First-principles data

- InGaAl2Sb4 [P1], P1 order with 58% unlike pairs: HSEsol (remark: doubtful: it includes the strain energy of another functional's geometry) energy relative to the Cm order with 46% unlike pairs -0.483 meV/atom
- Al8P3As5 [Cm], Cm order with 50% unlike pairs: PBE energy relative to the Cm order with 46% unlike pairs -1.508 meV/atom